Compound, Space group, Case, Method, Calculated energy gap [eV]
zirconium titanium arsenide (Zr3TiAs4), No. 156, "(11-20) surface plane, film thickness 5.6 Å", hybrid DFT (HSE06), 0.00